Simulation summary

Crystal  Symmetry  System  Functional  Remark  Surface energy [J/m2]
TcP3(010)  Pnma  thickness t = 6.1 Å  r²SCAN  -  1.59
AlCu2LaMg(100)  I-4m2  thickness t = 4.1 Å  PET-OMat-S (machine-learned potential)  -  0.98
La6CN2(001)  P-1  thickness t = 8.3 Å  r²SCAN  doubtful: it includes the strain energy of another functional's geometry  0.66
Bi2NiAu(10-10)  P-3m1  thickness t = 15.0 Å  SevenNet-l3i5 (machine-learned potential)  -  0.38
HfMoGe  Pnma  (001) surface, 12.4 Å film  LDA  doubtful: it includes the strain energy of another functional's geometry  2.47
Al2Ga3P4Sb(010)  Imm2  thickness t = 5.9 Å  PET-OMat-S (machine-learned potential)  -  0.72
TlCNS  Pbcm  (010) surface, 16.7 Å film  GGA-PBEsol  -  0.15
cubic Al3Ti(111)  -  thickness t = 4.6 Å  LDA (VWN)  doubtful: it includes the strain energy of another functional's geometry  1.52
MnW4(100)  I4/m  thickness t = 6.9 Å  HSE06  doubtful: it includes the strain energy of another functional's geometry  3.25
Ir2LaSrGe4(010)  Amm2  thickness t = 8.8 Å  PET-OMAD-S (machine-learned potential)  -  1.00
AlIn2P3(110)  Cmc21  thickness t = 4.0 Å  MACE-MPA-0 (machine-learned potential)  -  0.50
SnAuPd4(100)  C2/m  thickness t = 16.7 Å  GGA-PBEsol  -  1.66
ScPt2Zn  P63/mmc  (10-10) surface, 11.1 Å film  GGA-PBEsol  -  2.06
In2Pd4LaMg(11-20)  R-3m  thickness t = 6.8 Å  GGA-PBEsol  -  1.16
Sc2MgB6(10-10)  P6/mmm  thickness t = 9.3 Å  HSE06  doubtful: it includes the strain energy of another functional's geometry  3.13
ZrCoNiZn  F-43m  (110) surface, 8.5 Å film  HSE06  doubtful: it includes the strain energy of another functional's geometry  1.83